CaCdF4 in P4/mmm
functional: PBE
remark: doubtful: the cell and its end members may not have kept one structure
ΔE_mix vs. Fm-3m CaF2 and Fm-3m CdF2: 1.322 meV/atom